First-principles data

We ran GGA-PBEsol on CuZnRh2Ti2 (space group C2/m) and found that its mean density of states in a window of roughly ±0.4 eV centred on E_F is 0.653 states/eV per atom. When the (11-20) surface of SrAu3 (space group R-3m) (4.7 Å film) is calculated with GGA-PBEsol, the mean density of states in a window of roughly ±0.2 eV centred on E_F is 0.303 states/eV per atom. When the (10-10) face of In3Pt2RhMg3 (space group P-62m) (13.3 Å slab) is calculated with HSE12, the calculated E_gap is 0.00 eV. When the (11-20) surface of AuInBi (space group P63mc) (4.5 Å film) is calculated with GGA-PBEsol, the work function Φ is 4.16 eV. When the (010) surface of Ca2GaGeAs (space group P21/m) (4.1 Å film) is calculated with HSE, the ionization potential (IP) is 3.04 eV. When GaCo2AgF8 (space group Cmmm) is calculated with PBEsol+DMFT (remark: not the ground state), the max. long-lived d moment (PM state) is 2.956 μB and the maximum instantaneous local moment of a d shell is 2.965 μB. We ran BLYP on Ir3Se2Te4 (space group C2/m) (remark: doubtful: it includes the strain energy of another functional's geometry) and found that its heat of formation is -0.06 eV atom⁻¹. When a Bi atom occupying a Ti lattice site (Bi(Ti)) in δ′-dititanium nitride (1 out of 20) is calculated with rev-vdW-DF2 (remark: doubtful: it includes the strain energy of another functional's geometry), the substitution energy E_sub is 5.09 eV. When Mn8Ni7Hf (space group Cmmm) (middle impurity pair) is calculated with r2SCAN+rVV10 (remark: doubtful: the cells may differ in a second way, such as a distortion that only some of them made, so their differences needn't come from the stated change), the mean density of states in a window of roughly ±0.4 eV centred on E_F is 0.498 states/eV per atom, the spin polarisation of the electronic states near the Fermi level is -35.75 % and the pair interaction energy (negative = attractive) is -0.362 eV. When the (10-10) face of GaPdMg (space group P-62m) (14.9 Å slab) is calculated with HSEsol, the calculated E_gap is 0.00 eV. When a Cd atom occupying a Ca lattice site (Cd(Ca)) in RhCa3Sr (space group R-3m) (1 out of 21) is calculated with rev-vdW-DF2, the mean density of states in a window of roughly ±0.4 eV centred on E_F is 0.729 states/eV per atom. When a Nb atom occupying a Ta lattice site (Nb(Ta)) in TaZrS2Te2 (space group P3m1) (1 out of 4) is calculated with HSE06+D3(BJ), the substitution energy E_sub is -0.16 eV.